Computed values

When the F⁻-mediated oxidation of the Si-Si linkage of cluster SiH2(OH)-SiH3 (silicon model) by H2O2 in H2O (extra explicit H2O: 3, etchant: 1 M and preassociated, oxidation: multistep) is calculated with ωB97M-V/C-PCM//B3LYP-D4 (remark: this method missed its lab check), the free energy of the pre-reaction complex with respect to the isolated reactants at 25 °C is 11.3 kJ mol⁻¹, the free-energy difference at 25 °C (first intermediate, an adduct, minus separated reactants) is 36.9 kJ mol⁻¹, the TS2 free energy vs. free reactants (2 H transfers, 25 °C) is 48.8 kJ mol⁻¹, the Gibbs energy ΔG of the 2nd intermediate (addition complex) relative to the infinitely separated reactants at 25 °C is 37.4 kJ mol⁻¹, the G_rel(TS3) referenced to separated reactants, Si-O bond making, Si-Si and O-O bond breaking plus H transfer, 25 °C is 53.5 kJ mol⁻¹ and the ΔG of the product complex vs. separated reactants (25 °C) is -523.4 kJ mol⁻¹.
When a w-Al0.86Sc0.14N(0001) capacitor (Ir(111) electrodes, shorted, V = 0) (8 cation layers thick, ordered alloy with minority cations in zigzag chains, fcc Ir strained to match the film, abrupt interfaces, single domain) is calculated with PBEsol with a finer k-mesh on r2SCAN+rVV10 geometries (remark: the same calculation in HSE06 missed its lab check), the electron injection barrier at the electrode from which the polarization points away is 1.89 eV, the electron barrier Φe at the interface with positive bound polarization charge is 2.18 eV, the EF − EV at the interface that the polarisation points away from is 1.52 eV and the Schottky barrier for holes ΦBp (P toward the contact) is 1.23 eV.
When the aqueous cleavage of the Ti-O bond of TiF3-OSi(OH)3 (a cluster model of a silicate of Ti) by HF (3 further explicit waters, etchant at 1 mol/L, a path on which the metal first binds the new group) is calculated with ωB97M-V/C-PCM//B3LYP-D4 (remark: this method missed its lab check; includes the metal's uptake of water; the metal may hold too few waters; forms with a further bridge, which can be much lower, were left out), the free energy of the pre-reaction complex with respect to the isolated reactants at 25 °C is -40.6 kJ mol⁻¹, the Gibbs energy of activation for TS1 measured from the separated reactants (Ti-F formation and H transfer, 25 °C) is -12.6 kJ mol⁻¹, the G(first intermediate) − G(separated reactants) at 25 °C (intermediate with the bond intact and a new non-water group on the metal) is -42.5 kJ mol⁻¹, the G(INT2) − G(separated reactants) at 25 °C (bond intact, new non-aqua ligand on the metal) is -61.3 kJ mol⁻¹, the free energy of the third transition state (Ti-O bond breaking) with respect to the isolated reactants at 25 °C is -14.8 kJ mol⁻¹ and the ΔG of the product complex vs. separated reactants (25 °C) is -57.7 kJ mol⁻¹.
We ran r²SCAN on an O atom (bonded to 3 In; to 3 In and 1 Zn without the defect; 3.31 Å from the defect) at interstitial H (charge -1; as H on metal; nearest metals Zn at 1.6 Å, In at 2.1 Å, In at 2.6 Å, In at 3.0 Å and In at 3.4 Å) in amorphous In-Ga-Zn-O (In:Ga:Zn = 2:1:2) (remark: such values missed their lab check; a learned potential made the glass; usually not the lowest form at this charge) and found that its C_Q (e²qQ/h) of ¹⁷O is 5.13 MHz and its quadrupolar asymmetry parameter ηQ is 0.32.
When interstitial H near the interface of amorphous La2O3 on amorphous SiO2 (1.6 Å into the amorphous La2O3 from interface 2, bonded to 1 La + 1 O at charge +1, bonded to 3 La at charge -1) is calculated with HISS (remark: one site in one model; the same calculation in HSE06 missed its lab check), the defect level (+1/-1) above EV of a-La2O3 is 3.72 eV.
When an N atom (in C8H19HfN2; bonded to 2 C and Hf) of the adsorbed product of the step O-Hf(NEt2)3* → O-Hf(NEt2)(NEtCHMe)* + HNEt2 (earlier: Hf(NEt2)4 binds at O-H and loses NEt2 as HNEt2) on silanol-terminated SiO2 (α-cristobalite, (101) face) with 4.9 single ≡Si–OH sites per nm² (surface coverage 0.61 nm⁻²) is calculated with HSE06 ΔSCF on r2SCAN+rVV10 geometries (remark: not checked against measurements; the product may have lower forms), the core-level shift of N 1s, referenced to N bonded to 2 C and Hf in isolated gas-phase Hf(NEt2)4 is -0.24 eV.
We ran binary-encounter-Bethe (BEB) theory on G0W0 levels//ωB97X-D3(BJ) on gaseous AlMe2Br (name: bromodimethylaluminium) (remark: not checked against measurements) and found that its 12 eV total electron ionisation (EI) cross-section is 0.605 Å², its 15 eV total electron ionisation (EI) cross-section is 2.46 Å², its 20 eV total electron ionisation (EI) cross-section is 6.05 Å², its 30 eV total electron ionisation (EI) cross-section is 10.6 Å², its 50 eV total electron ionisation (EI) cross-section is 13.6 Å² and its 70 eV total electron ionisation (EI) cross-section is 13.9 Å².
When the aqueous conversion of [Sr(C6H5O2)(H2O)7]⁺ (square antiprismatic, singlet, ligand bound by 1 phenolic O, protonated at phenolic O) to [Sr(C6H5O2)(H2O)5]⁺ (pentagonal bipyramidal, singlet, ligand bound by 1 phenolic O and 1 phenolic OH, protonated at coordinated phenolic O) (balanced by liquid water; ligand, in any protonation state: catecholate) is calculated with r2SCAN-D4/SMD//B3LYP-D4 with no outer waters (remark: not checked against measurements), the ΔG° at 25 °C is 2.6 kJ mol⁻¹.